Simulation summary

- CaCo4As2, (100) film, about 14 Å thick (on the ordered crystal's own axes), with Bi for the outermost As: r2SCAN meta-GGA magnetic moment 0.82 μB per atom
- Y2FeC2 (C2/m), (001) surface, 11.3 Å film: HSE06 hybrid DFT magnetic moment 0.34 μB per atom
- cubic MnRhCoSi (F-43m): HSE06 hybrid DFT magnetic moment 1.26 μB per atom
- tetragonal MnSn4TeSe4 (I4/m): HSE06 hybrid DFT magnetic moment 0.50 μB per atom
- L12 Fe3Ge, (3 1 1) slab, 6.5 Å film: DFT (PBEsol) magnetic moment 1.72 μB per atom
- IrCoGa2 (P4/mmm), (110) surface, 6.3 Å film: HSE06 hybrid DFT magnetic moment 0.46 μB per atom
- orthorhombic Pd4MnPt5Ni4 (Amm2): DFT (PBEsol) magnetic moment 0.59 μB per atom
- rhombohedral Ag2RuBr6 (R-3), sheet, 1 layer: rVV10 magnetic moment 0.22 μB per atom
- VMn2As (Fm-3m), (110) surface, 4.0 Å film: DFT (PBEsol) (remark: doubtful) magnetic moment 0.52 μB per atom
- orthorhombic ordered Ta0.25Nb0.75Co2 (Imm2): r2SCAN meta-GGA (remark: doubtful) magnetic moment 1.24 μB per atom
- rhombohedral TaCo2Ni (R-3m), (0001) slab, 6.2 Å film: HSE06 hybrid DFT magnetic moment 0.53 μB per atom
- tetragonal Ti4RuCoCu2 (P4mm): DFT (PBEsol) magnetic moment 0.09 μB per atom
- tetragonal VPt7 (I4/mmm), (1 0 0) slab, 9.7 Å film: HSE06 hybrid DFT magnetic moment 0.15 μB per atom
- tetragonal Ta2MnFe (P4/mmm), (1 1 0) slab, 8.6 Å film: HSE06 hybrid DFT magnetic moment 0.63 μB per atom
- monoclinic nickel pyrovanadate (C2/m): HSE06 hybrid DFT magnetic moment 0.36 μB per atom
- ScFeAl2 (P4/mmm), (110) surface, 8.3 Å film: DFT (PBEsol) magnetic moment 0.27 μB per atom